{"formula": "hydroxylated α-Al2O3(1-102) substrate with 4.1 × 10¹⁴ terminal and 4.1 × 10¹⁴ bridging OH groups per cm²", "case": "surface Al atom (bonded to 5 O, and to S of the adsorbate; 1.6 Å below the adsorbate-free surface's top heavy atom) beside reacted H2S (split into SH (on Al) and H (on O)), coverage 0.82 per nm²", "xc": "r2SCAN ΔSCF on r2SCAN+rVV10 geometries", "remark": "its lab check passed, but had no case like this; other products may be lower", "core-level Al 2p3/2 binding-energy shift (relative to the substrate's own line) [eV]": 0.21, "initial-state part of the Al 2p3/2 shift (relative to the substrate's own line) [eV]": 0.25, "final-state (screening) part of the Al 2p3/2 shift (relative to the substrate's own line) [eV]": -0.04}